Formula & Symmetry & System & Theory & N-N-N valence angle [°] \\
\hline
BN & F-43m & N on B's site, charge -1, Cs symmetry, atom: the defect's N, with 2 N as neighbours & r2SCAN meta-GGA & 124 \\